rev-vdW-DF2 predicts that F out-diffusion at the Ru/Si-terminated (110) face of RuSi with the CsCl structure (fluorine at 1.4 atoms per nm², moving from its lowest energy minimum at depths of 2.15 to 4.3 Å to its lowest at depths up to 2.15 Å) (remark: not checked against measurements; the shallow and deep sites lie at nearly one depth; rough, as the saddle is mainly a motion of other atoms) has a ZPE(TS) − ZPE(IS) of -0.02 eV and a ν_0(300 °C) of 6.1e+12 s⁻¹.
rev-vdW-DF2 predicts that O diffusion into the stepped Ir(211) surface (weakest-bound atom of a 5.5 atoms/nm² O adlayer (4 per supercell), from its preferred adsorption site to its preferred subsurface site in the top 2.15 Å, others still adsorbed) (remark: not checked against measurements; the highest saddle may be that of a move along the surface; rough, as the saddle is mainly a motion of other atoms; the saddle leads to a state with a displaced host atom) has a ZPE(TS) − ZPE(IS) of -0.02 eV and a ν_0(300 °C) of 4e+12 s⁻¹.